Formula & Symmetry & System & Functional & Elastic strain energy [meV atom⁻¹] & Shear stress [GPa] \\
\hline
Sr₂ScNbO₆ & C2/m & +1.2% shear strain between [001] and [010] & r2SCAN & 0.201 & 0.422 \\